Calculated properties

## gaseous SiEt2Cl, name: chlorodiethylsilicon
binary-encounter-Bethe (BEB) theory on G0W0 levels//ωB97X-D3(BJ) results
remark: not checked against measurements
electron energy at the peak of the ionization cross section: 68 eV

## the gas-phase oxidative addition TaHCp2 + NH3 → TaH2(NH2)Cp2
ωB97X-D3(BJ) results
activation entropy at 298 K and 1 bar (from separated reactants, triplet path): -139.2 J/(mol K)
zero-point contribution to the activation enthalpy (from separated reactants, triplet path): -6.3 kJ/mol

## Ru atom dissolved interstitially in amorphous Zn2SiO4, Fermi level at mid-gap
PBEsol on r²SCAN geometries results
remark: not checked against measurements; a learned potential made the glass
most stable charge state: 2 e

## Ag (space group Fm-3m, No. 225), substitutional In-Mn pair (both on Ag sites), 108-site supercell
r²SCAN results
In-Mn distance (in the most stable configuration found): 5.05 Å

## reaction Si2H6* → 2 SiH3* on Si-terminated IrSi(011) (axes b < a < c) precovered with 4.4 PF3 per nm², 1.57 nm² cell
r²SCAN+rVV10//rev-vdW-DF2 results
remark: the same calculation in rev-vdW-DF2 missed its lab check on clean surfaces' barriers; only an estimate, as no saddle converged; it binds differently on the clean surface; the clean surface's value is doubtful; further bonds break past the saddle
energy of the transition state less that on the clean surface, both relative to the gas: 0.87 eV

## α-Al2O3, C-on-Al substitution next to a La-on-Al substitution, charge +2, spin 1/2, about C1 symmetry
DD-PBE0 on HSE06 geometries results
net spin on all the Al atoms: 0.00 electrons
net spin on all the C atoms: 0.00 electrons
net spin on all the La atoms: 0.04 electrons
net spin on all the O atoms: 0.96 electrons

## the Σ5 (430)/(100)[001] asymmetric tilt grain boundary in CsCl-type IrAl
PBEsol with spin–orbit coupling + Landauer transport results
remark: the same calculation in r2SCAN missed its lab check on pure metals' clean boundaries; may not be converged
specific resistance: 8.22 fΩ m²
mean electron reflection probability (incident from the (430) grain): 71.4 %
mean electron reflection probability (incident from the (100) grain): 72.8 %
Landauer conductance per area: 0.08766 ×10¹⁵ S/m²

## silicon substituted for carbon near the interface of SiO2 with the (1-100) face of 4H-SiC, 5.6 Å into the 4H-SiC from interface 2, at a site bonded to 4 Si
HSE06 results
remark: one site in one model; this method missed its lab check
isotropic Si-29 hyperfine coupling of the atom with the most spin (charge state +1): -5.2 MHz